Simulation summary

Compound; Space group; Method; Bulk modulus [GPa]
La2Ru12P7; No. 174; r2SCAN; 226
AuGeTe; No. 31; r²SCAN+rVV10; 38